[r2SCAN meta-GGA] GaInAuZr in No. 47: mean imaginary part of the interband dielectric function from 800 to 2500 nm = 25
[r²SCAN+rVV10] C3H12N12O2 in P-1: hole effective mass mh* at 24° from the b* axis = 5.1 mₑ, effective mass of holes in a direction inclined at 18° to [1−11] = 21 mₑ, effective mass of holes in a direction inclined at 22° to [10−1] = 44 mₑ
[r2SCAN meta-GGA] Ru4TaTi5 in No. 123: mean imaginary part of the interband dielectric function from 800 to 2500 nm = 31
[r²SCAN shifted to the HSE06 gap] SrZrN2 in I41/amd: calculated absorption onset relative to the band gap = 0.02 eV, direct absorption onset at α = 10 μm⁻¹ = 2.23 eV, linear absorption coefficient (direct transitions, 589 nm) = 8.7 per μm, ideal solar cell efficiency for a 0.5 μm thick absorber with direct absorption only = 24.1 %
[r2SCAN meta-GGA] RbNbNiS3 in P21/m: Re(ε) at 633 nm = 8.7, imaginary part of the dielectric function at 633 nm = 6.2
[r²SCAN shifted to the HSE06 gap] CeLa2Cs2O6 in No. 12: long-wavelength refractive index = 1.83, electronic dielectric constant = 3.34, index of refraction at 589 nm = 1.86, optical anisotropy Δn in the long-wavelength limit = 0.117, optical birefringence at 589 nm = 0.128, Abbe value = 33
[r²SCAN+rVV10] RbSbOSe in No. 9: EFG tensor eigenvalue Vzz for Rb = 2.02 ×10²¹ V/m², asymmetry parameter η of the Rb EFG tensor = 0.55, magnitude of CQ(Rb) = 6.51 MHz, Rb NQR frequency ν_NQR (highest line) = 3.41 MHz, EFG tensor eigenvalue Vzz for Sb = -32.0 ×10²¹ V/m², asymmetry parameter η of the Sb EFG tensor = 0.32
[r²SCAN + SOC] C7H6N2O8 in No. 5: spin splitting ΔEVB = 0.00 meV, spin splitting of the conduction band = 1 meV
[r2SCAN meta-GGA] SnAl3Au4Sr2 in No. 115: rigidity modulus = 28.4 GPa, Young's modulus E = 76.1 GPa, Poisson ratio (ν) = 0.34, mass per unit volume = 8.74 g/cm³, bulk modulus = 78.1 GPa, universal anisotropy factor AU = 0.42
[HSE06 hybrid DFT] FeTlO2Br2 in No. 25: highest Fe on-site moment magnitude within atom-centered spheres = 3.94 μB
[r2SCAN meta-GGA] Ga4CuRh5 in No. 123: minimum rhodium–gallium bond distance d_min = 2.51 Å, minimum rhodium–copper bond distance d_min = 2.60 Å
[r²SCAN+rVV10] UNiBaSe3 in No. 63: hole effective mass along the a axis = 1.4 mₑ, hole effective mass along [010] = 1.9 mₑ, mh* (∥ c) = 2.6 mₑ
[r²SCAN+rVV10] RhCeRbS3 in No. 11: partial DOS of Ce 5d states at EF per eV and Ce atom = 0.12, partial DOS of Ce 4f states at EF per eV and Ce atom = 0.96, partial DOS of Rh 4d states at EF per eV and Rh atom = 1.05, partial DOS of S 3p states at EF per eV and S atom = 0.19
[r²SCAN shifted to the HSE06 gap + SOC] PbZr(BO3)2 in R-3c: long-wavelength refractive index = 1.96, electronic dielectric constant = 3.84, index of refraction at 589 nm = 2.00, optical anisotropy Δn in the long-wavelength limit = 0.066, optical birefringence at 589 nm = 0.069, Abbe value = 30
[r2SCAN meta-GGA] Os2Gd3O10 in No. 2: minimum osmium–oxygen bond distance d_min = 1.87 Å, minimum gadolinium–oxygen bond distance d_min = 2.29 Å
[r2SCAN meta-GGA] CrCu3S4 in No. 121: R(450 nm) = 43 %, R(550 nm) = 39 %, R(633 nm) = 30 %, R(650 nm) = 30 %
[r2SCAN meta-GGA] CaSiP2 in No. 122: DOS effective mass md* of the conduction band = 1.6 mₑ, conduction band effective density of states Nc at 300 K = 4.9e+19 cm^-3, energy distance from the lowest conduction band to the next = 0.24 eV, effective hole mass = 0.46 mₑ, density of states effective mass of holes = 0.48 mₑ, 300 K effective density of valence-band states NV = 8.3e+18 cm^-3
[r2SCAN meta-GGA] Au2Pd4La2Ge in No. 139: minimum palladium–germanium bond distance d_min = 2.45 Å, minimum gold–germanium bond distance d_min = 2.63 Å, minimum lanthanum–gold bond distance d_min = 3.17 Å
[r²SCAN+U] PuInCs2Br6 in No. 14: occupation n_5p per Cs atom = 6.0, Cs 5p-band center vs. VBM (occupied states) = -7.77 eV, occupation n_5s per In atom = 1.9, In 5s-band center vs. VBM (occupied states) = -2.36 eV, occupation n_5p per In atom = 0.8, occupation n_6d per Pu atom = 1.9
[r²SCAN+U+rVV10] ordered NiI0.5Br1.5 in No. 164: paramagnetic Curie–Weiss temperature = 40 K
[r2SCAN meta-GGA] GaAu7 in No. 225: R(450 nm) = 52 %, R(550 nm) = 63 %, R(633 nm) = 72 %, R(650 nm) = 73 %
[r²SCAN+U shifted to the HSE06 gap] Na2Li2NiF6 in P-31m: long-wavelength refractive index = 1.40, electronic dielectric constant = 1.97, index of refraction at 589 nm = 1.41, optical anisotropy Δn in the long-wavelength limit = 0.004, optical birefringence at 589 nm = 0.004, Abbe value = 91
[r2SCAN meta-GGA] AuZr4C2As in No. 187: reflectance trough wavelength = 640 nm, R at the reflectance dip = 27 %
[r2SCAN meta-GGA] Rh3CoTi4 in No. 123: atomic volume = 14 Å³/atom